DFT results

We ran r2SCAN+SOC on TiVMo2Pd2 (Imma) and found that its average volume per atom is 15.0 A^3/atom.

We ran EAM (force field) on Ti5Pt (Cmmm) and found that its average volume per atom is 17.3 A^3/atom.

When Ti12CO3N2 (Cmm2) is calculated with GGA-PBEsol, the average volume per atom is 12.1 A^3/atom.

When BaCu2InSe3S (Cm) is calculated with N12, the average volume per atom is 24.0 A^3/atom.

We ran SevenNet-l3i5 (machine-learned potential) on Ca2Ta3NbRu6 (I4mm) and found that its average volume per atom is 17.4 A^3/atom.

When ordered Cs0.5Rb0.5AuS0.5Se0.5 (Pm) is calculated with HSE, the average volume per atom is 38.7 A^3/atom.

We ran r²SCAN on Mo3Co3Al2 (R32) and found that its average volume per atom is 13.2 A^3/atom.

We ran GGA-PBEsol on NaGaAs (C2/m) and found that its average volume per atom is 23.0 A^3/atom.

When CoPt2Cu4 (Immm) is calculated with r²SCAN, the average volume per atom is 12.7 A^3/atom.

We ran PET-OMAD-S (machine-learned potential) on PtAu (P6_3/mmc) and found that its average volume per atom is 15.9 A^3/atom.

We ran r²SCAN on RuPt3 (P4/mmm) and found that its average volume per atom is 14.8 A^3/atom.

When Ni2Sn3 (R-3c) is calculated with r²SCAN, the average volume per atom is 19.5 A^3/atom.